180° domain wall on (010) in polar orthorhombic (Pca21) ZrO2, with the tetragonal pattern reversed and the polar layers shifted by half a cell, at -3% biaxial strain across the polar axis by LDA on r²SCAN+rVV10 geometries (remark: not checked against measurements; the cell's two walls differ) => areal energy density of the domain wall 179.9 mJ/m², E_b for whole-wall migration by one step, oxygen staying within its cation tetrahedron 168.4 mJ/m²
the 180° domain wall on (010) in polar orthorhombic (Pca21) HfO2, with the tetragonal pattern kept and the polar layers in register, strained across the polar axis by 0% along a and -1.5% along b by r²SCAN (remark: not checked against measurements) => areal energy density of the domain wall 430.3 mJ/m², E_b for whole-wall migration by one step, oxygen staying within its cation tetrahedron 92.5 mJ/m², polarization discontinuity across the wall, O retained in its cation tetrahedron 109.1 μC/cm2
180° domain wall on (010) in polar orthorhombic (Pca21) Hf0.5Zr0.5O2, with the tetragonal pattern reversed and the polar layers in register, which is locally Pbca, cations ordered in planes that alternate along c, at -1% biaxial strain across the polar axis by HSE06 on r²SCAN+rVV10 geometries (remark: not checked against measurements) => areal energy density of the domain wall -31.1 mJ/m², E_b for moving the whole wall by one step via oxygen crossing the cation plane 233.5 mJ/m²